Simulation summary

Formula  Case  Functional  Remark  Core-level O 1s binding-energy shift (relative to the mean line 3 to 5.5 Å from the metal in the monoclinic HfO2(010) without the defect) [eV]
HfO2 (monoclinic, (010) orientation) between TiN(001) electrode layers  O atom (bonded to 4 Hf at 2.09 to 2.48 Å; 2.5 Å from the defect's centre; 4.2 Å into the monoclinic HfO2(010) from the electrode's outer plane) at an O vacancy (4.4 Å into the monoclinic HfO2(010) from the electrode's outer plane) in a stack  LAK ΔSCF on r²SCAN geometries  atoms' shifts narrowly missed their lab check; one small model of the interface; the stack has a lower, rebuilt form; the shift's zero is unsure by a few tenths of an eV  0.27